Calculated properties

Calculations on orthorhombic LaScO3 (space group Pnma) (temperature: 300, mass of: La, mass: 70.9) with Boltzmann equation in PET-MAD, on a structure that the potential relaxed and DFT didn't, with La's mass set to 70.9 yield a share of the lattice thermal conductivity that is tunnelling between modes at 300 K by the Boltzmann equation in a learned potential, with one element's mass changed of 11 %, a share of the heat-carrying phonons' scattering that is by four-phonon collisions at 300 K by the Boltzmann equation in a learned potential, with one element's mass changed of 9 %, a free path beyond which half of the heat is carried at 300 K by the Boltzmann equation in a learned potential, with one element's mass changed of 22.7 nm, a lattice thermal conductivity along a at 300 K by the Boltzmann equation in a learned potential, with one element's mass changed of 4.14 W/(m K), a lattice thermal conductivity along b at 300 K by the Boltzmann equation in a learned potential, with one element's mass changed of 5.52 W/(m K) and a lattice thermal conductivity along c at 300 K by the Boltzmann equation in a learned potential, with one element's mass changed of 5.63 W/(m K).